At the dielectric-dependent PBE0 level, a film of a-Hf₀.₆La₀.₄O₁.₈ on GaN (remark: a learned potential made the glass) shows a computed energy gap of the insulator of 5.83 eV.
According to dielectric-dependent PBE0, a film of a-Al₀.₅Si₀.₅O₁.₅N₀.₁₇ on GaN (remark: a learned potential made the glass) has a computed energy gap of the insulator of 7.49 eV.
According to dielectric-dependent PBE0, a film of a-MgO₀.₇₃N₀.₁₈ on 4H-SiC (remark: a learned potential made the glass) has a computed energy gap of the insulator of 3.82 eV.
At the dielectric-dependent PBE0 level, amorphous Hf0.8Ba0.2O1.8 on GaN (remark: a learned potential made the glass) shows a computed energy gap of the insulator of 6.16 eV.